{"formula": "amorphous mixed oxide of indium, gallium and zinc in the atomic proportions 4:1:1", "case": "In atom (neighbours O at 2.04, 2.09, 2.15 and 2.16 Å; H at 1.86 Å; nearest metal Ga at 3.15 Å; 1.86 Å from the defect) at interstitial H (charge -1; as H on metal; nearest metals In at 1.9 Å, In at 2.0 Å, In at 2.7 Å, In at 2.9 Å and In at 3.5 Å)", "xc": "r2SCAN meta-GGA", "remark": "not checked against measurements; a learned potential made the glass; usually not the lowest form at this charge; without the cell's charged background, about 0.2 eV higher per unit of positive charge; with the core hole its sign may differ", "initial-state In 1s core-level binding energy shift relative to the In average in the defect-free film [eV]": 0.03, "In 1s BE shift (initial state only, same atom, defective minus pristine) [eV]": -0.16}
{"formula": "amorphous In2O3", "case": "In atom (bonded to 6 O; 3.82 Å from the defect) at interstitial H (charge +1; as a hydroxyl; nearest metals In at 2.7 Å, In at 2.7 Å, In at 2.7 Å, In at 3.2 Å and In at 3.8 Å)", "xc": "r2SCAN meta-GGA", "remark": "not checked against measurements; a learned potential made the glass; the structure isn't a minimum in HSE06; without the cell's charged background, about 0.2 eV higher per unit of positive charge; with the core hole its sign may differ", "initial-state In 1s core-level binding energy shift relative to the In average in the defect-free film [eV]": -0.54, "In 1s BE shift (initial state only, same atom, defective minus pristine) [eV]": 0.03}